First-principles data

## Zr2NbSe6, As atom occupying a Se lattice site (As_Se) (next to 1 Nb and 2 Zr) in a sheet, 1 in 18
PBEsol results
remark: doubtful
D(E) averaged from about 0.4 eV below to about 0.4 eV above EF: 0.337 states/eV per atom

## Ag3In in C2/m, Ge substituting for In, 1 in 8
MS-B86bl results
D(E) averaged from about 0.4 eV below to about 0.4 eV above EF: 0.305 states/eV per atom

## monoclinic Hf8C3N4 in C2/m, Zr atom occupying a Hf lattice site (Zr_Hf) (next to 1 C and 4 N), 1 in 16
PBEsol results
D(E) averaged from about 0.4 eV below to about 0.4 eV above EF: 0.240 states/eV per atom

## La2MnPt4Si3 in P-4m2
PBEsol results
remark: not the ground state
D(E) averaged from about 0.4 eV below to about 0.4 eV above EF: 0.657 states/eV per atom
spin polarization near the Fermi level: -5.95 %
maximum atom-resolved spin moment: 3.430 μB